First-principles data

HfSiO4 in I41/amd, pair made of a P dopant on a Si site and a Ti dopant on a Hf site, charge 0, spin 1/2, about C2v symmetry, nucleus: Ti with 8 O at 2.08 to 2.63 Å, part of the defect and with the most spin by r2SCAN on HSE06 geometries (remark: transition-metal guests' couplings missed their lab check; the orbital term is left out, and may be large; in a test radical the isotropic part was over 25% off the all-electron value) => axial ⁴⁷Ti hyperfine coupling b (A∥ = a + 2b) 17.7 MHz